DFT results

Formula	Functional	Remark	Result
film of W$_5$Si$_3$ on H-terminated diamond (100)	r²SCAN with HSE06 band edges	this method failed its lab check	electron barrier height 4.94 eV; hole barrier height 0.35 eV
PtTe2 on Si(110)	DFT (r2SCAN)	-	specific interface energy γ$_i$ 0.51 J m⁻²
film of IrGe on β-Ga$_2$O$_3$ (100)	r²SCAN with HSE06 band edges	this method failed its lab check	electron barrier height 0.40 eV; hole barrier height 3.78 eV
cubic CaTe (100)/ferroelectric orthorhombic ZrO$_2$ (100) heterojunction	r²SCAN+rVV10 with HSE06 band edges	-	valence band offset (CaTe relative to ZrO$_2$) 3.43 eV; conduction band offset (CaTe relative to ZrO$_2$) -0.05 eV
cubic PbTiO$_3$ (110)/orthorhombic Ca$_3$SiO (100) heterojunction	r²SCAN+rVV10 with HSE06 band edges	-	valence band offset (PbTiO$_3$ relative to Ca$_3$SiO) -2.89 eV; conduction band offset (PbTiO$_3$ relative to Ca$_3$SiO) -0.74 eV
Ag(001) on Sc-ended ScB2(11−21) (aluminium diboride structure)	r²SCAN+rVV10	-	work of interfacial separation per unit area 1.78 J m⁻²; interfacial work of adhesion (bounded above by 2γ of the metal) 1.78 J m⁻²; contact angle 68 degrees; interfacial separation 1.91 Å
OsZr on amorphous HfSiO4	DFT (r2SCAN)	a learned potential made the glass	work function of the separated electrode 3.134 eV; work of adhesion W$_{ad}$ for rigid separation 2.258 J m⁻²
orthorhombic antiperovskite Sr$_3$SiO (010) grown on α-CdP$_2$ (010)	r²SCAN+rVV10	-	interface separation energy 1.74 J m⁻²; minimum atom–atom distance between film and substrate 2.19 Å; interfacial dipole -1.48 eV